Simulation summary

clean Al(111) surface, N atom (bonded to 2 C and Si, and to Al of the surface) of intact adsorbed SiMe2(NMe2)2, adsorbed at an areal density of 0.91/nm² by r2SCAN ΔSCF on r2SCAN+rVV10 geometries (remark: not checked against measurements; the hole is probably overscreened in this small cell) => work-function-corrected N 1s BE shift (adsorbate-free surface Φ added) relative to N bonded to 2 C and Si in gas-phase Me2Si(NMe2)2 0.49 eV, final-state (screening) part of the N 1s shift (relative to N bonded to 2 C and Si in gaseous SiMe2(NMe2)2, after adding the adsorbate-free surface's work function) -2.28 eV
Ir(EtCp)(chd) adsorbed on Ir(211) precovered with 7.7 CO per nm², 1.82 nm² cell, chd: 1,3-cyclohexadiene by optB88-vdW//rev-vdW-DF2 (remark: the same calculation in rev-vdW-DF2 missed its lab check on clean surfaces; an adsorbate's ring lies on the surface, and has nearly left its metal) => E_ads (negative if bound) -2.32 eV, ΔΔE_ads vs. clean surface (positive = weaker binding) 2.52 eV
trigonal Cu2Al3 intermetallic (space group #164), randomly located copper vacancy defects (V_Cu), 15% of Cu sites, equivalent to 6.0 per 100 total lattice sites, no thermal vibrations, isotropic average by PBEsol + Kubo-Greenwood => electrical resistivity in the T → 0 limit 17.1 μΩ cm, specific residual resistivity of the defects ρ0/c 2.9 μΩ cm per % of sites
amorphous GaZnO_x (Ga/Zn = 5/1), Ga atom (bonded to 6 O; 3.66 Å from the defect) at an O vacancy (charge 0; the missing O was bonded to 3 Ga; nearest metals Ga at 1.4 Å, Ga at 1.6 Å, Ga at 2.0 Å, Ga at 2.8 Å and Zn at 3.1 Å) by DFT-r2SCAN (remark: not checked against measurements; a learned potential made the glass; with the core hole its sign may differ) => ΔEB(Ga 1s, initial state) with respect to the pristine-film Ga average 0.09 eV, initial-state ΔBE(Ga 1s) vs. the same atom without the defect -0.14 eV
bare (001) surface of the monoclinic polymorph of ZrO2, ordered monolayer of the phosphonic acid C6H7O3P (R-PO(OH)2 → RPO3H* + H*, R = phenyl, H* on a surface anion) by rev-vdW-DF2 (remark: not checked against measurements; the surface may rebuild to a lower form; a small difference, which magnifies errors; at one density or more, includes a rearrangement of the surface; at one density or more, protons moved, so the layer isn't quite the equation's product) => ΔE per added molecule (2.48 → 3.73 molecules/nm², ΔE < 0 favorable) -2.8 eV
protonolysis reaction TiH3Cl(g) + H2(g) → TiH4(g) + HCl(g) by ωB97X-D3(BJ) => change in entropy from reactants to products at 298 K and 1 bar 8.8 J/(mol K), change in zero-point energy on reaction 1.0 kJ/mol
alpha-Al2O3 (space group #167), zirconium–silicon defect pair (Zr(Al)–Si(Al)), ground-state structure at each charge state q by DFT-HSE06 (remark: not checked against measurements) => change in defect formation energy at -1.5% volumetric strain under hydrostatic deformation, charge state 0 410 meV, change in defect formation energy at +1.5% volumetric strain under hydrostatic deformation, charge state 0 -400 meV, strain-induced shift in formation energy under -2% in-plane biaxial strain on (001), charge state q = 0 986 meV, strain-induced shift in formation energy under +2% in-plane biaxial strain on (001), charge state q = 0 -946 meV, E_form(ε = -1%) − E_form(ε = 0), uniaxial σ ∥ [100], q = 0, lowest-energy orientation 169 meV, E_form(ε = +1%) − E_form(ε = 0), uniaxial σ ∥ [100], q = 0, lowest-energy orientation -170 meV
gaseous GeCl2(OH2), name: aquadichlorogermanium by G0W0@ωB97X-D3(BJ)//ωB97X-D3(BJ) => binding energy of occupied level 7, counted from the highest, with levels of like energy grouped 14.4 eV, binding energy of occupied level 8, counted from the highest, with levels of like energy grouped 16.2 eV, binding energy of occupied level 9, counted from the highest, with levels of like energy grouped 17.6 eV
AlH3(N(CH3)3) adsorbed on Ru(0001) precovered with 11.8 F per nm², 1.02 nm² cell by rev-vdW-DF2 (remark: this method missed its lab check on clean surfaces; an adsorbed state may be short-lived; it may split as it lands) => E_ads (negative if bound) -4.33 eV
clean W(110) surface, O atom (bonded to C, and to 2 W of the surface) of intact adsorbed butanal, adsorbed at an areal density of 0.88/nm² by RPBE ΔSCF on r2SCAN+rVV10 geometries (remark: not checked against measurements) => core-level O 1s binding-energy shift (relative to O bonded to C in gaseous butanal, after adding the adsorbate-free surface's work function) -1.97 eV
shorted capacitor of polar (Pca21) Hf0.5Zr0.5O2 (001) on Ti-ended TiN(111) and under Al(111), 8 cation planes thick, ordered alloy, rock-salt TiN and fcc Al strained to fit the film, abrupt single-domain model, polarization counted from cubic fluorite, polarized away from the top interface, planes counted from the interface that the polarization points away from by r2SCAN+rVV10 (remark: not checked against measurements; the top electrode is strained by up to 6.9%; an electrode reconstructed; the film became distorted at an interface) => local density of states at the Fermi energy in cation plane 7 0.051 per eV per cation, local density of states at the Fermi energy in cation plane 8 0.32 per eV per cation
4H-SiC, gallium–chlorine defect pair (Ga(Si)–Cl(C)), 4H polytype, charge +1, spin 1/2, on the hexagonal site of C and the hexagonal site of Si, about Cs symmetry, nucleus: Cl with 3 Si at 2.22 to 2.47 Å and 1 Ga at 2.36 Å, part of the defect, 2.47 Å from the atom with the most spin by DFT-HSE06 (remark: the isotropic part lacks core polarization; in a test radical the isotropic part was over 25% off the all-electron value) => isotropic part of the ³⁵Cl hyperfine interaction 65.1 MHz, anisotropic HFCC b for ³⁵Cl (A∥ = a_iso + 2b) 1.82 MHz
fully CH3-functionalized Si(111), one CH3 per top-layer atom, O atom (bonded to 2 Si of the surface; one of 2 alike) of reacted RuO4 (split into HORu (with H from the slab, on C) and 3 × O (on Si)), adsorbed at an areal density of 0.87/nm² by r2SCAN ΔSCF on r2SCAN+rVV10 geometries (remark: not checked against measurements; other products may be lower) => EB(O 1s) − EB(O 1s, O bonded to Ru in RuO4 gas) -4.35 eV, initial-state contribution to the O 1s core-level shift relative to O bonded to Ru in gas-phase RuO4 -3.40 eV, screening contribution to the O 1s binding energy shift with respect to O bound to Ru in gaseous RuO4 -0.95 eV
gas-phase abstraction Pt(MeCp)(CH3)3 + Br → Pt(MeCp)(CH2)(CH3)2 + HBr by ωB97X-D3(BJ) => R_C–H (reacting bond in reactant 1) 1.10 angstrom, MBO of the reacting C–H bond in reactant 1 0.96, first reactant's Hirshfeld charge on platinum 0.49 e, Hirshfeld atomic charge of the carbon at the reaction centre in the first reactant -0.22 e
amorphous In-Ga-Zn-O (In:Ga:Zn = 3:1:2), Zn atom (bonded to 4 O; 3.74 Å from the defect) at an O vacancy holding two H (charge 0; as two H on metals; the missing O was bonded to 2 In, 1 Ga and 1 Zn; nearest metals In at 2.0 Å, In at 2.2 Å, Ga at 2.3 Å, Zn at 2.8 Å and Ga at 3.3 Å) by LAK on r2SCAN geometries (remark: such values missed their lab check; a learned potential made the glass; includes a lasting rearrangement of the glass) => ⁶⁷Zn quadrupole coupling constant (C_Q) 23.4 MHz
non-crystalline Ta3N5, reaction Ta-N + H2 → Ta-H + H-N of one molecule with one Ta-N bond, at the bond site of the lowest-energy saddle point identified by r2SCAN+rVV10 (remark: barely checked against measurements; a learned potential made the glass; probably about 0.2 eV too low, to judge by coupled cluster on molecules; the search is unsure in glasses with a metal; the attacked bond doesn't fully break) => transition-state energy above the molecule's lowest state beside the bond 0.24 eV
vanadium-doped SiGe (F-43m) with a dopant concentration of 7.3×10²⁰ atoms/cm³ (3.12% of the silicon replaced), ordered alloy, periodically repeated neutral dopants, lattice constants fixed at the undoped r2SCAN values by DFT-r2SCAN (remark: the same calculation in HSE06 missed its lab check) => relative spin-orbit correction to the hole conductivity mass (host bands held rigid, equal hole density) 8 %
cubic CoAl intermetallic (space group #221), uniaxial tension along [111] superimposed on a constant hydrostatic pressure of 4 GPa, other stress components relaxed, stress and strain relative to the hydrostatic state by DFT-r2SCAN (remark: not checked against measurements; run without spin, though a magnetic state lies lower at the highest stress) => tensile σ_ideal (first true-stress peak) 36.3 GPa, nominal tensile strain at the stress maximum 27.5 %
c-BN, vacancy–magnesium defect pair (V(B)–Mg(B)), charge -1, spin 1/2, about C1 symmetry, nucleus: B with 4 N at 1.53 to 1.58 Å, 1.53 Å from the atom with the most spin by DFT-HSE06 (remark: the ground state is unsure; in a test radical the isotropic part was over 25% off the all-electron value) => a_iso(¹¹B) -17.1 MHz, axial part b of the boron-11 hyperfine tensor (where A∥ = a + 2b) 3.00 MHz
ZnF2(110), ligand transfer F* + B(CH3)3 → CH3* + BF(CH3)2, which hands CH3 to a top Zn atom (originally bonded to 5 F), in-plane supercell area: 1.65 nm2 by ωB97M-V//r2SCAN+rVV10 (remark: not checked against measurements) => adsorption energy before reaction (negative if bound) -0.79 eV, net reaction energy including product desorption, relative to the separated reactants 0.64 eV, E(adsorbed products) − E(separated reactants) -0.17 eV, desorption energy (E_des) of the gas-phase product 0.81 eV
a Si dangling bond (backed by three O) with added H near the interface of SiO2 on Si(001) under 1.5% biaxial tension, 3.6 Å into the amorphous SiO2 from interface 2 by DFT-HSE06 (remark: one site in one model; a lower structure may be missing; this method missed its lab check) => energy released on binding a free H atom, with the defect in charge state 0 both before and after 4.22 eV, binding energy relative to an isolated H atom with the Fermi level at the Si valence band maximum (positive = bound) 4.22 eV, BE relative to gas-phase atomic H (EF = (EC + EV)/2 of Si, positive = favorable binding) 4.22 eV, hydrogen binding energy referenced to the free atom for a Fermi level at the silicon conduction band edge (positive when bound) 4.22 eV
amorphous In-Ga-Zn-O (In:Ga:Zn = 5:1:6), O atom (neighbours Zn at 1.98 Å (which has 4 O), Zn at 1.98 Å (4 O), Zn at 2.07 Å (4 O), In at 2.17 Å (5 O); 2.45 Å from the defect) at an O vacancy holding one H (charge +1; as H on metal; the missing O was bonded to 2 In and 2 Zn; nearest metals In at 1.8 Å, In at 2.1 Å, Zn at 2.4 Å, Zn at 2.7 Å and Zn at 2.9 Å) by DFT-r2SCAN (remark: such values missed their lab check; a learned potential made the glass; includes a lasting rearrangement of the glass) => C_Q(¹⁷O) 2.47 MHz, η (EFG) 0.49
quartz (SiO2) (space group #154), gallium–arsenic defect pair (Ga(Si)–As(Si)), charge state +1, total spin 1/2, approximate point group C1 by PBEsol on HSE06 geometries (remark: HSE06, which gave the structure, may spread the hole too far) => total arsenic spin population 0.00 electrons, total gallium spin population -0.01 electrons, total oxygen spin population 1.02 electrons, total silicon spin population -0.01 electrons
near-interface Si vacancy in Si3N4/Si(111), Si side of interface 1, 0.7 Å in, 1×N + 3×Si bonding by DFT-r2SCAN (remark: one site in one model; a nearby site is lower; a lower state of another sort isn't counted; the same calculation in HSE06 missed its lab check) => (0/-1) charge transition level above the Si VBM 0.58 eV